{"compound": "AuH3Pd6", "space_group": "P1", "system": "197Au Mössbauer resonance", "method": "r2SCAN meta-GGA", "quadrupole splitting ΔEQ of Au [mm/s]": 0.11, "electric field gradient Vzz at Au [×10²¹ V/m²]": 0.91, "gold electric field gradient (EFG) asymmetry parameter": 0.84}
{"compound": "CaMn2Al9", "space_group": "P6/mmm", "method": "r²SCAN + spin-orbit coupling", "magnetic anisotropy constant K [MJ/m³]": 0.041, "magnetocrystalline anisotropy energy [meV per magnetic atom]": 0.026}
{"compound": "IrMnPd6", "space_group": "Fm-3m", "system": "193Ir Mössbauer resonance", "method": "r2SCAN meta-GGA", "quadrupole splitting ΔEQ of Ir [mm/s]": -0.07}
{"compound": "AuBa2Ga4Pt3", "space_group": "P-4m2", "system": "197Au Mössbauer resonance", "method": "r2SCAN meta-GGA", "quadrupole splitting ΔEQ of Au [mm/s]": 2.47, "electric field gradient Vzz at Au [×10²¹ V/m²]": 23.3, "gold electric field gradient (EFG) asymmetry parameter": 0.00}
{"compound": "Cu3Au(111) on LiTaO3(11−20) (lithium niobate structure)", "method": "r²SCAN+rVV10 with HSE06 band edges", "n-type barrier height [eV]": 1.35}
{"compound": "FePdAu", "space_group": "I4mm", "system": "197Au Mössbauer spectrum", "method": "r2SCAN meta-GGA", "quadrupole splitting ΔEQ of Au [mm/s]": 0.37, "electric field gradient Vzz at Au [×10²¹ V/m²]": 3.46, "gold electric field gradient (EFG) asymmetry parameter": 0.00}
{"compound": "LaF3", "space_group": "P-3c1", "system": "electrons", "method": "HSE06 + spin-orbit coupling", "remark": "The electrons are so heavy that they may hop rather than move in bands, which the calculation assumes", "Seebeck coefficient at 900 K and a carrier concentration of 1e+18 cm⁻³ [uV/K]": -924, "Seebeck coefficient at 900 K and a carrier concentration of 1e+19 cm⁻³ [uV/K]": -725, "Seebeck coefficient at 900 K and a carrier concentration of 1e+20 cm⁻³ [uV/K]": -527, "Seebeck coefficient at 900 K and a carrier concentration of 1e+21 cm⁻³ [uV/K]": -328}
{"compound": "CaIr4Mg8", "space_group": "I4/mmm", "method": "r2SCAN meta-GGA", "electric field gradient Vzz at Ir [×10²¹ V/m²]": -44.1, "iridium electric field gradient (EFG) asymmetry parameter": 0.09}
{"compound": "Mo3S4Se4W", "space_group": "P3m1", "system": "holes", "method": "r²SCAN + spin-orbit coupling", "remark": "The undoped crystal's own electrons and holes change the coefficient by 10 μV/K or more up to 10¹⁸ per cm³ at 600 K and up to 10¹⁹ at 900 K, and the second set's often at heavier doping and lower temperature too. Those values hang on the gap, and on giving electrons and holes the same relaxation time. r2SCAN usually makes a gap too narrow. HSE06 gives these bands a gap of 0.90 eV", "maximum power factor per unit relaxation time (PF/τ) for Seebeck magnitudes ≥ 100 μV/K at room temperature [×10¹⁰ W/(m K² s)]": 4.6}
{"compound": "h-BN", "space_group": "P6_3/mmc", "system": "C substituting for N neighboring a N vacancy defect", "method": "HSE06 hybrid DFT", "remark": "C_N–v_N(0) is lower with its parts further apart", "pairing energy for EF = Ev + Eg/2 (> 0 is attractive) [eV]": 1.55, "pairing energy for neutral defects (> 0 is attractive) [eV]": 2.47}
{"compound": "PrCu3Fe4O12", "space_group": "Im-3", "system": "at 600 K", "method": "r²SCAN+U", "phonon frequency at which cumulative κ_lat reaches 50% of the total [cm^-1]": 66, "phonon frequency at which cumulative κ_lat reaches 90% of the total [cm^-1]": 206}
{"compound": "junction between Si0.875Sn0.125 and Ge0.96875Sn0.03125, coherently strained to (001)-oriented Ge", "method": "HSE06 + spin-orbit coupling", "remark": "the electron barrier from the first layer into the second missed its lab check", "valence-band offset (Si0.875Sn0.125 minus Ge0.96875Sn0.03125) [eV]": -0.524, "calculated bandgap of Si0.875Sn0.125 [eV]": 0.733}
{"compound": "ordered ZrSe0.5S1.5", "space_group": "C2/m", "system": "Al substituting for Zr, Wyckoff 4i, at 0.25 0 0.12 in direct coordinates", "method": "HSE06 hybrid DFT", "remark": "further charges may be stable", "(−1/0) defect level above the top of the valence band [eV]": 0.10, "(−1/0) defect level below the bottom of the conduction band [eV]": 1.24}
{"compound": "chalcopyrite MgP2Si", "system": "Si self-interstitial", "method": "HSE06 hybrid DFT", "remark": "further charges may be stable", "(+2/+4) defect level above the top of the valence band [eV]": 0.40, "(+2/+4) defect level below the bottom of the conduction band [eV]": 1.60}
{"compound": "MgAgAu2Zn2", "space_group": "P-3m1", "system": "197Au Mössbauer spectrum", "method": "r2SCAN meta-GGA", "quadrupole splitting ΔEQ of Au [mm/s]": 1.02, "electric field gradient Vzz at Au [×10²¹ V/m²]": 9.60, "gold electric field gradient (EFG) asymmetry parameter": 0.00}
{"compound": "CoNi", "space_group": "C2", "method": "r²SCAN + spin-orbit coupling", "magnetic anisotropy constant K [MJ/m³]": 0.24, "magnetocrystalline anisotropy energy [meV per magnetic atom]": 0.016, "magnetocrystalline anisotropy field μ₀H_A [T]": 0.42, "magnetic hardness parameter √(K/(μ₀M_s²))": 0.38, "theoretical maximum energy product [kJ/m³]": 335, "measured": "Co0.5Ni0.5 (alloy, Fm-3m): magnetic anisotropy constant = -0.0108 MJ/m³ (293 K, K1; composition in %)"}